Simulation summary

| Crystal | Case | Method | Remark | Mean effective coordination number of La | Mean bond length of La [Å] | Mean Bader charge of La [e] | Shortest distance from La to La [Å] | Shortest distance from La to O vacancy [Å] | Mean change in the bond vectors far from the dopants [Å] |
|---|---|---|---|---|---|---|---|---|---|
| Pca2_1 HfO2 (010) slab in vacuum (6 cation layers) | polar axis c, 2×1 cell, bare, doped with 2 La for Hf and 1 O vacancy per 53 Å² cell, dopants in the second cation layer at the face with the higher vacuum level before doping | r2SCAN+rVV10 | not checked against measurements | 7.15 | 2.452 | 2.19 | 4.76 | 2.01 | 0.07 |